When the band of the symmetric Ge-O stretch of OH bonded to Ge (one mode per cell) at the reacting site before the step Ge-O-H* + Hf(NMe2)4 → Ge-O-Hf(NMe2)3* + HNMe2 (earlier: GeCl4 binds at O-H and loses Cl as HCl, then H2O replaces the grafted group's Cl with OH, releasing HCl (three times)) on α-cristobalite SiO2(101) with 4.9 single silanols per nm² (1.6 nm² cell) is calculated with rev-vdW-DF2 (remark: such values missed their lab check in r2SCAN+rVV10; less sure, as it couples to atoms that were held), the harmonic wavenumber is 672 cm-1.
We ran rev-vdW-DF2 on the band of the Hf-F stretch of F bonded to three Hf (mixed with the skeletal bend at Hf bonded to four F and three O; skeletal bend at Hf bonded to five F and three O; 3 modes per cell) on fluorinated monoclinic HfO2(-111), with 18.3 F per nm² (1.3 nm² cell) (remark: such values missed their lab check in r2SCAN+rVV10; less sure, as it couples to atoms that were held) and found that its harmonic vibrational frequency (intensity-weighted average) is 346 cm-1.
We ran rev-vdW-DF2 on the band of the bend of NH bonded to two Si (one mode per cell) at the reacting site after the step N-H* + SiPh(OMe)3 → N-SiPh(OMe)2* + MeOH on β-Si3N4(0001) with NH2 and NH coverages of 6.0 and 6.0 nm⁻² (cell covering 1.5 square nanometres) (remark: such values missed their lab check in r2SCAN+rVV10; the product may have lower forms) and found that its harmonic wavenumber is 1208 cm-1.
We ran GGA-PBEsol on the band of the wag of NH2 bonded to Si (the higher in wavenumber of 2 such; one mode per cell) at the reacting site after the step N-H* + MoO2Cl2 → N-MoO2Cl* + HCl on Si(100)-(2×1) surface made up of H–Si–Si–NH2 dimers with all NH2 groups on one side of the row (cell covering 1.2 square nanometres) (remark: the product may have lower forms) and found that its harmonic wavenumber is 645 cm-1.
We ran PBEsol at r²SCAN's lattice on the vacancy–N complex (Va_Al–N_O) in theta-Al2O3 (charge +4, at a 3-fold site of O, Cs symmetry, local vibrational mode: the highest of 3) (remark: its lab check passed, but had no case like this; the structure may be metastable in r2SCAN) and found that its vibrational wavenumber in the harmonic approximation using a cell with 100 sites and a single k point is 1408 cm-1.
When the band of the C-N stretch of NH bonded to C and Si (mixed with the rock of CH3 bonded to C; Si-N stretch of NH bonded to C and Si; one mode per cell) at the reacting site before the step O-H* + O-SiH2(NHtBu)* → (O)2SiH2* + tBuNH2 (earlier: SiH2(NHtBu)2 binds at O-H and loses NHtBu as tBuNH2) on InGaZnO4 (amorphous, surface OH: 6.9 nm⁻²) (cell covering 1.2 square nanometres) is calculated with GGA-PBEsol (remark: such values missed their lab check in r2SCAN+rVV10; one small patch, and a learned potential made the glass), the harmonic wavenumber is 979 cm-1.